Task: estimate the rev-vdW-DF2 result for Nb in place of one Al atom in the top plane of the Al/Rh-terminated RhAl(110) surface.
Answer: Nb height above the topmost atoms of the clean surface 0.02 Å, off-center displacement of Nb 0.02 Å, d$_{min}$(Nb–Rh) 2.61 Å, d$_{min}$(Nb–Al) 3.02 Å, q$_{Bader}$(Nb) 1.16 e and largest atomic displacement in the host lattice 0.10 Å